Computed values

Q: What does HSE06 give for ordered MgAgAs₀.₅P₀.₅ (space group P4mm, No. 99) (superlattice, 1/1 stacking)?
A: The calculated E_gap is 0.0 eV.

Q: What does TM give for TaAlSi (space group Pmn2₁, No. 31) (superlattice, 2/2 stacking) (remark: doubtful: it includes the strain energy of another functional's geometry)?
A: The ΔHf is -0.3 eV atom⁻¹.

Task: estimate the PBEsol result for Mn₂CoNi (space group Cmmm, No. 65).
Answer: D_calc 9.204 g/cc, mean nearest-neighbour (NN) spacing 2.419 Å, unit-cell parameter a 4.838 Å, unit cell dimension b 7.007 Å, c-axis length 2.421 Å and average distance from Co to its 12 nearest neighbors 2.439 Å

Q: What does RPA@PBEsol give for CuAu-type NiPt (remark: doubtful: it includes the strain energy of another functional's geometry)?
A: The ΔHf is -0.1 eV atom⁻¹.
In experiments on Pt0.5Ni0.5 (alloy, Fm-3m), the formation enthalpy is -9.264 kJ/mol (298 K, solid solution, from solid Pt and Ni).

Task: estimate the WC result for Nb2NiRu (space group P4/mmm) (1 + 1 superlattice).
Answer: ΔHf -0.2 eV atom⁻¹

Q: What does PBEsol give for TaNb₂WGa₂ (space group P4mm, No. 99) (superlattice, 2/2 stacking)?
A: The ΔHf is -0.1 eV atom⁻¹.

Q: What does HSE12 give for MgLaGa₄ (space group F4̄3m, No. 216)?
A: The calculated E_gap is 0.0 eV.

Task: estimate the PBEsol+SOC result for TaMnNi2 (space group I4/mmm).
Answer: total magnetic moment per atom 0.6 Bohr magnetons per atom

Task: estimate the MS-PBEl result for CeS₂ (space group Fm3̄m, No. 225).
Answer: median of the energy distribution of optical transitions 2.359 eV

Task: estimate the HSE06 result for ordered Sr₀.₅Ca₀.₅AgP (space group P3̄m1, No. 164).
Answer: calculated E_gap 0.9 eV

Task: estimate the LAK result for Cr3Si-type Mo₃Pt (remark: doubtful: it includes the strain energy of another functional's geometry).
Answer: ΔHf -0.1 eV atom⁻¹

Q: What does r2SCAN+D3(BJ) give for an atomically thin sheet of Te₂Se (bilayer, parallel stacking, Te over Se) (remark: doubtful)?
A: The VBM depth below vacuum is 5.8 eV.

Q: What does r²SCAN give for NaRhSe2 (space group R-3m)?
A: The ΔHf is -0.8 eV atom⁻¹.

Task: estimate the HSE06 result for LuAgTe2 (space group P-3m1).
Answer: volume per atom 28 Å3/atom

Q: What does PBEsol give for ordered Ta₀.₅Nb₁.₅CoNi (space group Cm, No. 8) (superlattice, 2/2 stacking)?
A: The electronic density of states near the Fermi level (within about 0.4 eV) is 0.874 states/eV per atom.

Task: estimate the r2SCAN+D3(BJ) result for ordered Ta₀.₅Nb₀.₅S₂ (space group P3̄m1, No. 164) (superlattice, 2/2 stacking).
Answer: D_calc 5.798 g/cc, mean nearest-neighbour (NN) spacing 2.468 Å, unit-cell parameter a 3.325 Å, c-axis length 24.05 Å, average distance from Ta to its 6 nearest neighbors 2.468 Å and average distance from Nb to its 6 nearest neighbors 2.470 Å

Task: estimate the MACE-MPA-0+D3(BJ) (machine-learned potential) result for Pb2HfZrO6 (space group Amm2) (2 + 2 superlattice).
Answer: ΔHf -2.7 eV atom⁻¹

Q: What does r²SCAN give for NbRuO₄ (space group Pmn2₁, No. 31) (superlattice, 2/2 stacking)?
A: The ΔHf is -2.1 eV atom⁻¹.

Task: estimate the PBEsol result for CoZnSn (space group Amm2).
Answer: electronic density of states near the Fermi level (within about 0.4 eV) 0.630 states/eV per atom

Task: estimate the r2SCAN+SOC result for AgAuIn₂ (space group Pmc2₁, No. 26) (superlattice, 1/1 stacking).
Answer: electronic density of states near the Fermi level (within about 0.4 eV) 0.315 states/eV per atom

Task: estimate the HSE06 result for YNi₂Ge₂ (space group P4/nmm, No. 129).
Answer: calculated E_gap 0.0 eV

Q: What does HSE06 give for ordered Ba₀.₅Sr₀.₅AuP (space group Pmm2, No. 25) (superlattice, 2/2 stacking)?
A: The electronic density of states near the Fermi level (within about 0.4 eV) is 0.119 states/eV per atom.

Q: What does r2SCAN+SOC give for Ti6SnGeN2 (space group C2/m) (2 + 2 superlattice)?
A: The electronic density of states near the Fermi level (within about 0.4 eV) is 0.581 states/eV per atom.

Q: What does HSE06 give for BaAg₂ZnSi (space group Imm2, No. 44)?
A: The volume per atom is 23 Å3/atom.

Task: estimate the r²SCAN result for Ca₂Ni₃CuGe₂ (space group P3m1, No. 156).
Answer: ΔHf -0.4 eV atom⁻¹

Task: estimate the SevenNet-l3i5 (machine-learned potential) result for Sc₄Au₂TlCd (space group P4/mmm, No. 123) (superlattice, 2/2 stacking).
Answer: volume per atom 22 Å3/atom

Q: What does LDA give for ordered Zn₀.₅Cd₀.₅SbP (space group Pm, No. 6) (superlattice, 1/1 stacking)?
A: The ΔHf is 0.2 eV atom⁻¹.

Q: What does r2SCAN+D3(BJ)-ATM give for CeSnO₄ (space group P4/mmm, No. 123) (superlattice, 1/1 stacking) (remark: doubtful)?
A: The hole effective mass (harmonic mean over directions) is 1.385 m_e.

Task: estimate the PBEsol result for ordered Cd₀.₇₅Mg₀.₂₅S (space group R3m, No. 160).
Answer: volume per atom 24 Å3/atom

Task: estimate the r²SCAN result for Cu₄TiGeSe₃S₃ (space group Cm, No. 8) (superlattice, 2/2 stacking).
Answer: average distance from Se to its 4 nearest neighbors 2.400 Å and average distance from S to its 4 nearest neighbors 2.304 Å

Task: estimate the RPA@r2SCAN result for TaRhAu (space group I4mm, No. 107).
Answer: ΔHf -0.4 eV atom⁻¹

Q: What does MS2 give for Sc₂Ni₈ZnAu (space group P4̄m2, No. 115) (superlattice, 1/1 stacking) (remark: doubtful: it includes the strain energy of another functional's geometry)?
A: The ΔHf is -0.4 eV atom⁻¹.